Formula; Symmetry; Case; Method; Density of states within about 0.4 eV of the Fermi level [states/eV per atom]
Zr4MgSe8; C2/m; Se-site Te (site 1 of 3), substitution level 1/16; vdW-DF-C09; 0.418
Sc5Si3; P63/mcm; Sc-site In (8-fold site), substitution level 1/30; r2SCAN; 0.603
NiSe; R-3m; -; HSE06+D3(BJ); 0.508
TaSnTiS6; Cm; neutral S-site vacancy (next to 2 Sn and 1 Ti), periodic cell with 27 atoms; HISS; 0.184